hexagonal ordered In0.5Ga0.5S (P6_3mc, No. 186) by r2SCAN => direction-averaged hole mass mh (harmonic mean) 0.359 m0
tetragonal Sn2Al2FeMn (001) (P-4m2, No. 115), d_slab = 17.9 Å by PBEsol => net spin moment 0.34 μB/atom